Computed values

| Crystal | Case | Method | Remark | min E_seg vs. substitutional solute in bulk Cu (E_seg < 0: segregation favored) [eV] |
|---|---|---|---|---|
| Na at the Cu Σ3 (111)[1-10] symmetric tilt GB (fcc) | 1 solute atom per 0.66 nm² | RPBE | the same calculation in r2SCAN missed its lab check | 0.00 |